wurtzite beryllium oxide (No. 186), (H_i + Vac_O) complex, charge +1, atom: Be with 3 O at 1.58 Å, 1.9 Å from the defect by r²SCAN (remark: the H fills the vacancy) -> ground-state Bader charge of Be 1.71 e, Be Bader charge variation ΔQ with respect to the perfect lattice -0.01 e
ZrB2 (P6/mmm), Be on B's site by r²SCAN -> Bader charge on Be 1.25 e, atomic magnetic moment of beryllium 0 μ_B, relaxation volume ΔV_rel 3.7 Å3, minimum Be-B distance 1.90 angstrom
RuTi (No. 221), point defect Be_Ru by r²SCAN -> Bader charge on Be 0.12 e, atomic magnetic moment of beryllium 0 μ_B, relaxation volume ΔV_rel -2.0 Å3, minimum Be-Ti distance 2.64 angstrom, minimum Be-Ru distance 3.03 angstrom
dinickel silicide (No. 62), beryllium diffusing by the vacancy mechanism, replacing nickel, paired with a nickel vacancy, b the shortest and c the longest axis by r²SCAN -> QTAIM (Bader) net atomic charge of Be at the saddle point 1.57 e, local magnetic moment on Be in the transition state 0 μ_B, defect relaxation volume in the saddle-point configuration -2.0 Å3, shortest Be–Si separation in the transition-state geometry 2.26 angstrom, shortest Be–Ni separation in the transition-state geometry 2.32 angstrom